Calculated properties

Crystal  Case  Functional  Shortest C–Ru interatomic distance [angstrom]  Carbon solute charge by Bader partitioning [e]  Carbon solute atomic volume from Voronoi tessellation [Å³]
C_i at the asymmetric 86° GB (8 -9 1 5)/(4 -3 -1 -15), hcp Ru  position 80 in the MLIP stability order of 84 sites (most stable = 1), coverage of 0.97 solute atoms per nm²  r²SCAN  1.83  -0.75  9.3